Calculated properties

Formula & Space group & Theory & Energy relative to the ordered Pmm2 structure [meV atom⁻¹] \\
\hline
CaSnCd2O4 & Pm & DFT-PBEsol & 29.58 \\